Simulation summary

[ωB97X-D3(BJ)] entrance-channel complex of the gas-phase InCl₃ + H₂O₂ → In(OOH)Cl₂ + HCl protolysis, singlet: entropy at 298 K and 1 bar relative to the separated reactants = -143.4 J/(mol K), total Hirshfeld charge on the first reactant's atoms = -0.14 e
[r2SCAN] Au (Fm-3m), freestanding (111) thin film (t = 1.19 nm), 5 atomic layers, with 6.8 F atoms/nm² adsorbed in an ordered layer on the top face (remark: not checked against measurements): adsorption energy per F atom (against ½ F2, negative if bound, without zero-point energy) = -1.80 eV
[PBEsol] amorphous phase of Ti₄₅Al₃₀N₂₅, melt-quenched (remark: a learned potential made the glass): density of states at the Fermi level = 0.57 states/(eV atom)
[RPBE on rescaled r2SCAN geometries] HfSi₂ (Cmcm), freestanding NW (wire axis ∥ [100], D = 0.47 nm), 4 atoms per repeat, as HfSi3: largest atomic magnetic moment = 0.37 μB, lowest atomic magnetic moment (negative if opposed to the largest) = 0.03 μB, net sum of the atomic magnetic moments (per 4-atom cell) = 0.46 μB
[HSE06] interstitial oxygen near the HfSiO₄/Si(001) heterointerface, 0.5 Å into the Si from interface 2, the lower (001) face of Si against HfSiO4, bonded to 2 Si at charge 0 (remark: one site in one model; shallow levels aren't counted): stable charge across the gap of Si = 0.00 e
[HSE06] HfO₂ (Pca2₁), F–H defect pair (F_O–Hᵢ), charge -1, spin 1/2, on the O site with 3 Hf at a mean 2.10 Å, about C1 symmetry, nucleus: F with 1 H at 2.09 Å and 4 Hf at 2.09 to 2.67 Å, part of the defect, 2.54 Å from the atom with the most spin (remark: this charge is never the stable one; the electron may be partly the host's own): net spin on the atom (in its Voronoi cell) = 0.038 electrons, net s spin on the atom (in its PAW sphere) = 0.001 electrons, net p spin on the atom (in its PAW sphere) = 0.007 electrons
[r2SCAN+rVV10] bare θ-TaN(0001), ending in Ta, Cl atom (bonded to 3 Ta of the surface) of reacted MoO2Cl2 (split into ClMo (on Ta), 2 × O (on Ta) and Cl (on Ta)), coverage 1.12 per nm² (remark: the surface is metastable, as it has a lower form; other products may be lower): shortest bond length Cl-Ta (to the surface) = 2.50 Å, longest bond length Cl-Ta (to the surface) = 2.54 Å, height above the adsorbate-free surface's top heavy atom = 1.8 Å
[LAK + defect scattering theory] IrAl (Pm-3m), N at a vacancy of Ir near Ir on Al's site (remark: not checked against measurements; spin-orbit coupling would change it): residual resistivity in the dilute limit = 134 μΩ cm per at.%
[HSE06] AlN, W on the Al site (WAl), charge 0, spin 3/2, about Cs symmetry, nucleus: Al with 4 N at 1.88 to 1.89 Å, 3.23 Å from the atom with the most spin (remark: the ground state is unsure; the isotropic part lacks core polarization): principal ²⁷Al hyperfine value (smallest in size) = 13.2 MHz, principal ²⁷Al hyperfine value (middle in size) = 13.4 MHz, principal ²⁷Al hyperfine value (largest in size) = 16.6 MHz
[PBEsol ΔSCF on r2SCAN+rVV10 geometries] pristine (-111) facet of m-ZrO₂, Br atom (bonded to O and Zr of the surface) of reacted Br2 (split into Br (on Zr) and Br (on O and Zr)), coverage 0.75 per nm² (remark: not checked against measurements; other products may be lower; less sure, as electrons probably drifted into a level that the hole pulls down): core-level Br 3d5/2 binding-energy shift (relative to Br bonded to Br in gaseous Br2) = -1.80 eV
[PBE0-D3(BJ)/SMD//B3LYP-D4] aqueous oxidation of the Si-P bond of SiH2(OH)-PH2 (a cluster model of phosphorus-doped silicon) by H2O2 with F⁻, 3 further explicit waters, etchant at 1 mol/L, its parts already together, multistep oxidation (remark: this method missed its lab check; the change with temperature is unreliable): log10 of the Eyring rate per bond in s⁻¹ (80 °C, 1 mol/L of preassociated etchant) = 2.1
[r2SCAN] GaAs, N–Zn defect pair (NAs–ZnGa), charge -1, C3v symmetry: mean distance from N to 3 Ga neighbours (for the defect's N, 64-site cell, one k-point) = 2.032 Å, net spin moment = 0 μB